## α-cristobalite SiO₂(101) surface with 4.9 single silanol groups/nm², reaction O-SiMe2Cl* + NH3 → O-SiMe2(NH2)* + HCl (co-reactant's ligand exchange; following O-H* + SiMe2Cl2 → O-SiMe2Cl* + HCl; the grafted Si is bonded to one O of the surface), 1.63 nm² cell
transition-state theory on r2SCAN+rVV10 results
remark: this method missed its lab check on barriers; a higher saddle may lie on the way; the products lie above the transition state
base-10 logarithm of the forward reaction rate (s⁻¹ per vacant site) for the gaseous reactant at 1 Torr and 100 °C: -1.7
base-10 logarithm of the forward reaction rate (s⁻¹ per vacant site) for the gaseous reactant at 1 Torr and 200 °C: -1.1
base-10 logarithm of the forward reaction rate (s⁻¹ per vacant site) for the gaseous reactant at 1 Torr and 300 °C: -0.8
base-10 logarithm of the forward reaction rate (s⁻¹ per vacant site) for the gaseous reactant at 1 Torr and 400 °C: -0.5
log10 k for the surface reaction of the adsorbed reactant (k in s⁻¹, 100 °C): 0.6
log10 k for the surface reaction of the adsorbed reactant (k in s⁻¹, 200 °C): 2.8

## H-terminated Si(001)-(2×1), reaction GeH3SiH3(g) + H* → GeH3* + SiH4(g) (exchange with a surface group; the molecule's Ge atom gives one of its own H atoms to the leaving group, and takes the surface's) at a surface Si atom, 2.36 nm² cell
transition-state theory on rev-vdW-DF2//r2SCAN+rVV10 results
remark: not checked against measurements
base-10 logarithm of the forward reaction rate (s⁻¹ per vacant site) for the gaseous reactant at 1 Torr and 400 °C: -6.0
base-10 logarithm of the forward reaction rate (s⁻¹ per vacant site) for the gaseous reactant at 1 Torr and 600 °C: -4.0
base-10 logarithm of the forward reaction rate (s⁻¹ per vacant site) for the gaseous reactant at 1 Torr and 800 °C: -2.7
base-10 logarithm of the forward reaction rate (s⁻¹ per vacant site) for the gaseous reactant at 1 Torr and 1000 °C: -1.8
log10 k for the surface reaction of the adsorbed reactant (k in s⁻¹, 400 °C): 2.5
log10 k for the surface reaction of the adsorbed reactant (k in s⁻¹, 600 °C): 4.9

## Ge(111), with one H on each top Ge atom, etch step (*Ge)Ge(OH)3 + HCl(g) → *GeH + GeCl(OH)3(g) (HCl breaking the last Ge-Ge back bond), 1.25 nm² cell
transition-state theory on HSE06-D3(BJ)//r2SCAN+rVV10 with a ωB97M-V cluster correction results
remark: r2SCAN+rVV10 missed its lab check on barriers
base-10 logarithm of the reaction rate in s⁻¹ per unoccupied site, starting from the gaseous reactant at 1 Torr and 25 °C: -22.1
base-10 logarithm of the reaction rate in s⁻¹ per unoccupied site, starting from the gaseous reactant at 1 Torr and 250 °C: -12.0
base-10 logarithm of the reaction rate in s⁻¹ per unoccupied site, starting from the gaseous reactant at 1 Torr and 600 °C: -6.5
log₁₀ of the surface reaction rate constant k (s⁻¹) from the adsorbed state at 25 °C: -17.5
log₁₀ of the surface reaction rate constant k (s⁻¹) from the adsorbed state at 250 °C: -4.9
log₁₀ of the surface reaction rate constant k (s⁻¹) from the adsorbed state at 600 °C: 1.8